crystal & case & method & remark & oxygen-17 quadrupolar coupling C_Q [MHz] \\
\hline
amorphous InGaZnO4 (cooled at 3 K/ps) & O atom (bonded to 1 In, 1 Ga and 1 Zn; 2.79 Å from the defect) at an O vacancy (charge +2; the missing O was bonded to 1 In, 1 Ga and 2 Zn; nearest metals Zn at 2.1 Å, Zn at 2.2 Å, Ga at 2.2 Å, In at 2.3 Å and Ga at 2.9 Å) & HSE06 on r²SCAN geometries & such values missed their lab check; a learned potential made the glass & 6.22 \\